First-principles data

At the DFT-HSE06 level, oxygen interstitial near the heterointerface of an amorphous Al2O3 film on amorphous InGaZn4O7 (defect 0.6 Å deep in amorphous InGaZn4O7 from interface 2, attached to 1 In, 1 O and 1 Zn when its charge is 0, to 1 Al, 2 In and 1 Zn when it is -2) (remark: one site in one model; a metastable level; not converged with the cell's size; this method missed its lab check) shows a transition level above valence band of amorphous InGaZn4O7 (-1/-2) of 1.41 eV, a transition level below conduction band of amorphous InGaZn4O7 (-1/-2) of 1.07 eV, a transition level above valence band of amorphous Al2O3 (-1/-2) of 1.53 eV and a transition level below conduction band of amorphous Al2O3 (-1/-2) of 3.91 eV. At the DFT-r2SCAN level, hydrogen interstitial near the heterointerface of an amorphous HfO2 film on amorphous InGaZn4O7 (depth of 5.8 Å in amorphous HfO2 from interface 2, 1 O neighbor(s) in charge state +1, 2 Hf neighbor(s) in charge state -1) (remark: one site in one model; one charge is only metastable; its depth differs with its charge; the same calculation in HSE06 missed its lab check) shows a transition level above valence band of amorphous InGaZn4O7 (+1/0) of 4.84 eV and a transition level above valence band of amorphous InGaZn4O7 (+1/-1) of 3.05 eV.